- In2GaAlS6 (C2/c), (0 1 0)-oriented surface, slab thickness = 7.8 Å: HSE ionization potential 6.63 eV
- Ge4SSe3, sheet: DFT-LDA ionization potential 4.60 eV
- NaBC (P63/mmc), (11-20) surface, 8.4 Å film: HLE17 ionization potential 3.54 eV
- SrGeF (R-3m), (11-20)-oriented surface, slab thickness = 4.1 Å: HSE ionization potential 3.72 eV
- Bi2Sb2Se3Te3, sheet: r²SCAN ionization potential 5.54 eV
- MgMnF4 (C2/c), (0 0 1)-oriented surface, slab thickness = 7.3 Å: HSE ionization potential 7.81 eV
- Ba3In2As4 (C2/m), (1 1 0)-oriented surface, slab thickness = 12.5 Å: r2SCAN+SOC ionization potential 3.75 eV
- pyroxene-type BiGaO3, (0 0 1)-oriented surface, slab thickness = 9.9 Å: r²SCAN ionization potential 4.61 eV
- Cs2MnSnTe4 (Fddd), (0 0 1)-oriented surface, slab thickness = 12.7 Å: r²SCAN ionization potential 4.39 eV
- BaAl2Ti2O8 (P-3), (10-11) surface, 12.3 Å film: r²SCAN ionization potential 6.72 eV
- Sn2S3, two-dimensional structure: HSE ionization potential 6.15 eV
- Pb4GeTe5 (I4), (1 1 0)-oriented surface, slab thickness = 21.3 Å: HSE ionization potential 4.70 eV
- Ca3Ga2O6 (I4/mmm), (1 0 1)-oriented surface, slab thickness = 3.7 Å: HSE12 ionization potential 6.85 eV
- ZnMoO4 (P2/c), (0 0 1)-oriented surface, slab thickness = 9.7 Å: TASK ionization potential 8.12 eV
- Mo4Se7S (R3m), two-dimensional structure, 1L: r2SCAN+D3(BJ) (remark: doubtful) ionization potential 5.53 eV
- FrNa2P (Pmmn), (100) surface, 7.4 Å film: r²SCAN ionization potential 2.64 eV
- K2CdGeSe4 (I-42m), (0 0 1)-oriented surface, slab thickness = 10.2 Å: HSE ionization potential 5.69 eV
- Mg2CdZnO4 (P3m1), (11-20) surface, 8.3 Å film: SOGGA ionization potential 5.40 eV
- HgZnS2 (Pmn21), (1 0 0)-oriented surface, slab thickness = 9.8 Å: HSE ionization potential 6.40 eV
- Cs2AgCl7 (I4/mmm), (0 1 0)-oriented surface, slab thickness = 3.8 Å: PBEsol+D3(BJ) ionization potential 5.98 eV
- half-Heusler TiRhSb (F-43m), (110) surface, 4.3 Å film: r²SCAN ionization potential 4.39 eV
- Mg2STe (I-42d), (1 1 0)-oriented surface, slab thickness = 4.3 Å: HSE ionization potential 6.71 eV
- MoO2Cl2 (Cc), sheet, 1 layer: r2SCAN+rVV10 ionization potential 8.43 eV
- MnSbSe2Br (Pnma), (0 1 0)-oriented surface, slab thickness = 7.9 Å: GGA-PBEsol (remark: not the ground state) ionization potential 4.97 eV
- In2SeS (Pmn21), two-dimensional structure, N = 3 layers: HSE06+D3 ionization potential 6.19 eV
- LiAuC2 (P-6m2), (11-20)-oriented surface, slab thickness = 5.6 Å: DFT-LDA ionization potential 5.97 eV
- BaMnAs2O8 (C2/m), (100) surface, 4.0 Å film: r²SCAN (remark: not the ground state) ionization potential 6.50 eV
- CaC2-type BaO2, (1 0 0)-oriented surface, slab thickness = 3.8 Å: GGA-PBEsol ionization potential 4.11 eV
- SnGeSeTe (R3m), (11-20)-oriented surface, slab thickness = 6.3 Å: GGA-PBEsol ionization potential 4.53 eV
- Ba2Cu2O3, (100) thin film, thickness: approx. 13 Å, indexing: ordered cell: HISS ionization potential 4.95 eV
- Cs3ClBr2 (P-3m1), (10-10)-oriented surface, slab thickness = 13.0 Å: vdW-DF3-opt2 ionization potential 4.98 eV
- AgHg2InS4 (Cm), (0 1 0)-oriented surface, slab thickness = 6.2 Å: GGA-PBEsol ionization potential 5.43 eV